1. ZrSi2O6 in C222, no. 21, +3% isotropic strain within the (001) plane: CHGNet 0.3.0 (machine-learned potential) energy difference ΔE with respect to the unstrained lattice 7.143 meV/atom, average in-plane stress (tensile positive) 2.226 GPa
2. Ge2P2Te, 2D sheet, +1.2% equibiaxial in-plane strain: LDA energy difference ΔE with respect to the unstrained lattice 3.490 meV/atom, mean normal membrane stress (tension positive) 1.940 N/m
3. Fe3Co2Ni in Cmmm, no. 65, +2% isotropic strain within the (001) plane: EAM (force field) (remark: doubtful: it relaxed to a cell whose proportions differ from the given one's by over 8%) energy difference ΔE with respect to the unstrained lattice 2.935 meV/atom, average in-plane stress (tensile positive) 2.147 GPa
4. Cd3Se2Te in Cmc2_1, no. 36, uniaxially strained by -1.2% along [100]: r2SCAN energy difference ΔE with respect to the unstrained lattice 0.574 meV/atom, axial stress under uniaxial loading (tensile positive) -0.502 GPa
5. Li5SbO5 in C2/m, no. 12, uniaxially strained by +1.5% along [001]: PBEsol energy difference ΔE with respect to the unstrained lattice 1.125 meV/atom, axial stress under uniaxial loading (tensile positive) 2.791 GPa
6. α-GaPO4, -1.2% isotropic strain within the (0001) plane: PBE energy difference ΔE with respect to the unstrained lattice 1.254 meV/atom, average in-plane stress (tensile positive) -0.872 GPa
7. AlPO4 tridymite in P6_3mc, no. 186, +1.2% isotropic strain within the (0001) plane: PBE+D4 energy difference ΔE with respect to the unstrained lattice 3.232 meV/atom, average in-plane stress (tensile positive) 2.402 GPa
8. MnFeNi6 in P4/mmm, +3.6% biaxial strain in the (110) plane: MACE-MPA-0 (machine-learned potential) energy difference ΔE with respect to the unstrained lattice 32.78 meV/atom, average in-plane stress (tensile positive) 12.30 GPa
9. CaCu5-type ThNi5, -0.75% isotropic strain within the (0001) plane: MACE-MPA-0 (machine-learned potential) energy difference ΔE with respect to the unstrained lattice 1.414 meV/atom, average in-plane stress (tensile positive) -2.171 GPa
10. Zr3AlN in Cmcm, -1% biaxial strain in the (001) plane: SevenNet-0 (machine-learned potential) energy difference ΔE with respect to the unstrained lattice 2.156 meV/atom, average in-plane stress (tensile positive) -1.976 GPa
11. ordered ZnS0.6Se0.4 in R3m, no. 160, [0001]–[1-100] shear strain: +4.5%: Stillinger-Weber (force field) energy difference ΔE with respect to the unstrained lattice 4.345 meV/atom, stress in shear 1.484 GPa
12. ScAlO3 in C2/m, no. 12, uniaxially strained by -2% along [010]: rigid-ion Morse (force field) energy difference ΔE with respect to the unstrained lattice 3.536 meV/atom, axial stress under uniaxial loading (tensile positive) -5.533 GPa
13. bcc Nb, +1.5% isotropic strain within the (001) plane: EAM (force field) energy difference ΔE with respect to the unstrained lattice 5.174 meV/atom, average in-plane stress (tensile positive) 2.889 GPa
14. rock-salt ZnO in Fm-3m, no. 225, +2% (111) biaxial strain, out-of-plane dimension fixed: rigid-ion Morse (force field) energy difference ΔE with respect to the unstrained lattice 9.858 meV/atom, average in-plane stress (tensile positive) 8.287 GPa
15. ordered Ge0.25Si0.75 in Pmc2_1, no. 26, [001]–[100] shear strain: +6.75%: PET-MAD-S 1.6 (machine-learned potential) energy difference ΔE with respect to the unstrained lattice 12.78 meV/atom, stress in shear 3.040 GPa
16. ordered Sn0.5GeSi1.5N4 in C2, no. 5, -2.4% (001) biaxial strain, out-of-plane dimension fixed: r2SCAN energy difference ΔE with respect to the unstrained lattice 22.94 meV/atom, average in-plane stress (tensile positive) -13.96 GPa
17. ordered Zr0.5Ti0.5Si in Pmc2_1, no. 26, uniaxially strained by -0.5% along [001]: PET-OMAD-S (machine-learned potential) energy difference ΔE with respect to the unstrained lattice 0.183 meV/atom, axial stress under uniaxial loading (tensile positive) -0.771 GPa
18. Mn2CoNi in Pmmm, no. 47, -1.5% isotropic strain within the (001) plane: MEAM (force field) energy difference ΔE with respect to the unstrained lattice 4.430 meV/atom, average in-plane stress (tensile positive) -4.119 GPa
19. Sn5SSe4 in R-3m, -0.5% biaxial strain in the (0001) plane: PET-OMAD-S (machine-learned potential) energy difference ΔE with respect to the unstrained lattice 0.205 meV/atom, average in-plane stress (tensile positive) -0.253 GPa
20. ordered Ge0.5Si0.5O2 in P2_1, no. 4, +1% isotropic strain within the (001) plane: PET-MAD-S 1.6 (machine-learned potential) energy difference ΔE with respect to the unstrained lattice 0.423 meV/atom, average in-plane stress (tensile positive) 0.487 GPa
21. RbF in Fm-3m, +2% uniaxial strain along [110], other dimensions held: PET-MAD-S 1.6 (machine-learned potential) energy difference ΔE with respect to the unstrained lattice 1.159 meV/atom, axial stress under uniaxial loading (tensile positive) 0.837 GPa
22. ordered Ge0.3Si0.7 in Cm, no. 8, +2% isotropic strain within the (100) plane: GFN1-xTB (tight binding) energy difference ΔE with respect to the unstrained lattice 8.515 meV/atom, average in-plane stress (tensile positive) 2.910 GPa
23. ordered Si0.5Sn0.5 in Fmmm, no. 69, -3.6% isotropic strain within the (010) plane: PET-OMat-S (machine-learned potential) energy difference ΔE with respect to the unstrained lattice 24.62 meV/atom, average in-plane stress (tensile positive) -3.853 GPa
24. AuTeI in P21/c, -1.5% biaxial strain in the (010) plane: revPBE+D3(BJ) (remark: doubtful: it includes the strain energy of another functional's geometry) energy difference ΔE with respect to the unstrained lattice -1.013 meV/atom